DFT results

the gas-phase dissociative electron attachment e⁻ + SiEt2Cl → SiEtCl + C2H5⁻ was studied in r2SCAN-D4//ωB97X-D3(BJ) (remark: not checked against measurements), where its thermodynamic energy threshold E_thr at 0 K equals 2.75 eV.